Simulation summary

| compound | system | functional | remark | result |
|---|---|---|---|---|
| unpassivated InP(110) surface | etch step SOCl2(g) → 2 Cl (each on 1 In) + SO (on 1 In and 1 P) (SOCl2 breaking its S-Cl bond), simulation cell with a 1.47 nm² cross-section parallel to the surface | transition-state theory on r2SCAN+rVV10 | not checked against measurements; a lower path may exist | log10 of the rate of crossing the barrier in s⁻¹ (from the gas at 1 Torr, per free site, 600 °C) 4.2; log10 of the rate constant of crossing the barrier in s⁻¹ (from the adsorbed state, 25 °C) 11.3; log10 of the rate constant of crossing the barrier in s⁻¹ (from the adsorbed state, 250 °C) 11.9; log10 of the rate constant of crossing the barrier in s⁻¹ (from the adsorbed state, 600 °C) 12.2 |
| β-Si$_3$N$_4$(0001) surface with 6.0 NH$_2$/nm² and 6.0 NH/nm² | reaction N-InMe(NH2)* + NH3 → N-In(NH2)2* + CH4 (co-reactant's ligand exchange; following N-H* + InMe3 → N-InMe2* + CH4 and then N-InMe2* + NH3 → N-InMe(NH2)* + CH4; the grafted In is bonded to one N and two NH2 of the surface), calculated in a cell of 1.50 square nanometers | transition-state theory on r2SCAN+rVV10 | this method missed its lab check on barriers | log10 of the rate of crossing the barrier in s⁻¹ (from the gas at 1 Torr, per free site, 100 °C) -12.0; log10 of the rate of crossing the barrier in s⁻¹ (from the gas at 1 Torr, per free site, 200 °C) -9.0; log10 of the rate of crossing the barrier in s⁻¹ (from the gas at 1 Torr, per free site, 300 °C) -7.0; log10 of the rate of crossing the barrier in s⁻¹ (from the gas at 1 Torr, per free site, 400 °C) -5.5; log10 of the rate constant of crossing the barrier in s⁻¹ (from the adsorbed state, 100 °C) -6.6; log10 of the rate constant of crossing the barrier in s⁻¹ (from the adsorbed state, 200 °C) -2.6 |
| LaF$_3$ (0001) | ligand transfer F* + GaCl3 → Cl* + GaFCl2, which hands Cl to a top La atom (originally bonded to 9 F), simulation cell with a 1.33 nm² cross-section parallel to the surface | transition-state theory on RPBE//r2SCAN+rVV10 | r2SCAN+rVV10 missed its lab check on barriers; a higher saddle may lie on the way; a lower path may exist | log10 of the rate of crossing the barrier in s⁻¹ (from the gas at 1 Torr, per free site, 350 °C) -6.3; log10 of the rate constant of crossing the barrier in s⁻¹ (from the adsorbed state, 150 °C) -2.5; log10 of the rate constant of crossing the barrier in s⁻¹ (from the adsorbed state, 250 °C) 0.3; log10 of the rate constant of crossing the barrier in s⁻¹ (from the adsorbed state, 350 °C) 2.2 |
| clean gold (111) surface | reaction CoCp(CO)2 → Co(C5H5)(CO)* + CO* (dissociative adsorption), cell cross-section 1.16 nm² parallel to the surface | transition-state theory on r2SCAN+rVV10 | this method missed its lab check on barriers | log10 of the rate of crossing the barrier in s⁻¹ (from the gas at 1 Torr, per free site, 300 °C) 4.4; log10 of the rate of crossing the barrier in s⁻¹ (from the gas at 1 Torr, per free site, 400 °C) 3.9; log10 of the rate constant of crossing the barrier in s⁻¹ (from the adsorbed state, 100 °C) 4.8; log10 of the rate constant of crossing the barrier in s⁻¹ (from the adsorbed state, 200 °C) 6.6; log10 of the rate constant of crossing the barrier in s⁻¹ (from the adsorbed state, 300 °C) 7.8; log10 of the rate constant of crossing the barrier in s⁻¹ (from the adsorbed state, 400 °C) 8.6 |
| clean (110) face of GaAs | reaction H2O(g) → OH* + H* (dissociative adsorption; OH goes to the Ga atom and H to the As atom) at two top atoms that face each other across a trough (bare Ga and bare As), cell cross-section 1.35 nm² parallel to the surface | transition-state theory on rev-vdW-DF2//r2SCAN+rVV10 | r2SCAN+rVV10 missed its lab check on barriers | log10 of the rate of crossing the barrier in s⁻¹ (from the gas at 1 Torr, per free site, 400 °C) 2.2; log10 of the rate of crossing the barrier in s⁻¹ (from the gas at 1 Torr, per free site, 550 °C) 2.3; log10 of the rate of crossing the barrier in s⁻¹ (from the gas at 1 Torr, per free site, 700 °C) 2.4; log10 of the rate constant of crossing the barrier in s⁻¹ (from the adsorbed state, 400 °C) 7.4; log10 of the rate constant of crossing the barrier in s⁻¹ (from the adsorbed state, 550 °C) 8.4; log10 of the rate constant of crossing the barrier in s⁻¹ (from the adsorbed state, 700 °C) 9.1 |
| low-cristobalite SiO$_2$(101) carrying 4.9 single (Q³) SiOH groups per 100 Å² | reaction O-Si(SiCl3)Cl2* + iPrOH → O-Si(SiCl3)Cl(OiPr)* + HCl (co-reactant's ligand exchange; following O-H* + Si2Cl6 → O-Si(SiCl3)Cl2* + HCl; the grafted Si is bonded to one O of the surface; SiCl3 = trichlorosilyl), calculated in a cell of 1.63 square nanometers | transition-state theory on rev-vdW-DF2//r2SCAN+rVV10 | r2SCAN+rVV10 missed its lab check on barriers; a higher saddle may lie on the way | log10 of the rate of crossing the barrier in s⁻¹ (from the gas at 1 Torr, per free site, 100 °C) 2.0; log10 of the rate of crossing the barrier in s⁻¹ (from the gas at 1 Torr, per free site, 200 °C) 1.4; log10 of the rate of crossing the barrier in s⁻¹ (from the gas at 1 Torr, per free site, 300 °C) 1.0; log10 of the rate of crossing the barrier in s⁻¹ (from the gas at 1 Torr, per free site, 400 °C) 0.7; log10 of the rate constant of crossing the barrier in s⁻¹ (from the adsorbed state, 100 °C) 4.3; log10 of the rate constant of crossing the barrier in s⁻¹ (from the adsorbed state, 200 °C) 5.8 |
| Si0.5Ge0.5(100)-(2×1), with one H on each dimer atom | etch step H2O2(g) → H2O (near the surface, with no covalent bond to it) + O (on the site's own Ge and its neighbour Si), with the surface's Ge-Si (the named bond) parted (the first reaction of H2O2 near the Ge-Si dimer bond of (*Si)2(*SiH)GeH), near the site: one Si atom starts bonded to H at 1.49, Ge at 2.38, Ge at 2.39, Ge at 2.44 Å, 1.22 nm² cell | transition-state theory on r2SCAN+rVV10 | this method missed its lab check on barriers; another bond may react more easily; one random arrangement of the alloy | log10 of the rate of crossing the barrier in s⁻¹ (from the gas at 1 Torr, per free site, 25 °C) -5.0; log10 of the rate of crossing the barrier in s⁻¹ (from the gas at 1 Torr, per free site, 250 °C) -1.8; log10 of the rate of crossing the barrier in s⁻¹ (from the gas at 1 Torr, per free site, 600 °C) 0.1; log10 of the rate constant of crossing the barrier in s⁻¹ (from the adsorbed state, 25 °C) 1.0; log10 of the rate constant of crossing the barrier in s⁻¹ (from the adsorbed state, 250 °C) 5.7; log10 of the rate constant of crossing the barrier in s⁻¹ (from the adsorbed state, 600 °C) 8.1 |
| clean hexagonal La$_2$O$_3$(0001) | etch step CHF3(g) → CHF2 (on 1 La and 1 O) + F (on 3 La), with the surface's La-O formed (CHF3 breaking its C-F bond), computational cell spanning 1.20 nm² in the surface plane | transition-state theory on rev-vdW-DF2//r2SCAN+rVV10 | not checked against measurements; a lower path may exist | log10 of the rate of crossing the barrier in s⁻¹ (from the gas at 1 Torr, per free site, 25 °C) -27.5; log10 of the rate of crossing the barrier in s⁻¹ (from the gas at 1 Torr, per free site, 250 °C) -15.0; log10 of the rate of crossing the barrier in s⁻¹ (from the gas at 1 Torr, per free site, 600 °C) -8.0; log10 of the rate constant of crossing the barrier in s⁻¹ (from the adsorbed state, 25 °C) -20.2; log10 of the rate constant of crossing the barrier in s⁻¹ (from the adsorbed state, 250 °C) -6.0; log10 of the rate constant of crossing the barrier in s⁻¹ (from the adsorbed state, 600 °C) 1.6 |